Simulation summary

HfSiO4 (I41/amd), N on O's site next to Ti on Hf's site | HSE06 | total magnetisation (charge state +3) 0 μ_B | total magnetisation (charge state +2) 1 μ_B | total magnetisation (charge state +1) 0 μ_B | total magnetisation (charge state 0) 1 μ_B | total magnetisation (charge state -1) 0 μ_B | total magnetisation (charge state -2) 1 μ_B
h-BN, B vacancy neighboring Mg replacing B | HSE06 (remark: Mg_B–v_B(+1) can rearrange into a lower defect; Mg_B–v_B can rearrange into a lower defect; another spin is within 0.1 eV) | total magnetisation (charge state +1) 1 μ_B
3C-GaP, Ga vacancy neighboring Mg replacing Ga | HSE06 (remark: Mg_Ga–v_Ga(0) can rearrange into a lower defect; Mg_Ga–v_Ga can rearrange into a lower defect; another spin is within 0.1 eV) | total magnetisation (charge state 0) 2 μ_B
monoclinic HfO2 (P21/c, no. 14), interstitial N atom neighboring S replacing O | HSE06 (remark: S_O–N_i(+3) can rearrange into a lower defect; S_O–N_i can rearrange into a lower defect; a level of S_O–N_i may be missing) | total magnetisation (charge state +3) 0 μ_B
zinc-blende AlAs (F-43m, no. 216), C replacing As neighboring Be replacing Al | HSE06 | total magnetisation (charge state -1) 1 μ_B | total magnetisation (charge state -2) 0 μ_B
hexagonal La2O3, O self-interstitial neighboring Hf replacing La | HSE06 (remark: the host may rearrange around Hf_La–O_i(-3)) | total magnetisation (charge state -3) 2 μ_B
wurtzite AlN (P63mc, no. 186), Mn replacing Al | HSE06 | total magnetisation (charge state +2) 2 μ_B | total magnetisation (charge state +1) 3 μ_B | total magnetisation (charge state 0) 4 μ_B | total magnetisation (charge state -1) 5 μ_B
hexagonal GaN, Zn replacing Ga neighboring Fe replacing Ga | HSE06 | total magnetisation (charge state 0) 4 μ_B | total magnetisation (charge state -1) 5 μ_B
monoclinic ZrO2 (P21/c, no. 14), Ca replacing Zr neighboring Ca replacing Zr | HSE06 (remark: the host may rearrange around Ca_Zr–Ca_Zr(+1); a lower state of Ca_Zr–Ca_Zr(+1) may be missing) | total magnetisation (charge state +1) 1 μ_B
diamond cubic Si (Fd-3m, no. 227), substitutional Al impurity neighboring a substitutional Al impurity | HSE06 | total magnetisation (charge state 0) 0 μ_B | total magnetisation (charge state -1) 1 μ_B | total magnetisation (charge state -2) 0 μ_B
rhombohedral perovskite AlLaO3, La vacancy neighboring Sr replacing La | HSE06 | total magnetisation (charge state -3) 1 μ_B | total magnetisation (charge state -4) 0 μ_B
C (Fd-3m), O on C's site next to interstitial C | HSE06 | total magnetisation (charge state 0) 0 μ_B
zinc-blende GaAs (F-43m, no. 216), As vacancy neighboring In replacing Ga | HSE06 | total magnetisation (charge state +1) 0 μ_B | total magnetisation (charge state -1) 0 μ_B | total magnetisation (charge state -2) 1 μ_B
Cu2O (Pn-3m, no. 224), Zn replacing Cu | HSE06 | total magnetisation (charge state +1) 0 μ_B | total magnetisation (charge state 0) 1 μ_B | total magnetisation (charge state -1) 0 μ_B
ZrHfO4 (Pc, no. 7), Sr replacing Hf neighboring Mg replacing Hf, long-range-ordered alloy | HSE06 (remark: the host may rearrange around Mg_Hf–Sr_Hf(+1)) | total magnetisation (charge state +1) 1 μ_B
4H-SiC (P63mc, no. 186), C self-interstitial neighboring Ge replacing Si | HSE06 (remark: another spin is within 0.1 eV) | total magnetisation (charge state 0) 2 μ_B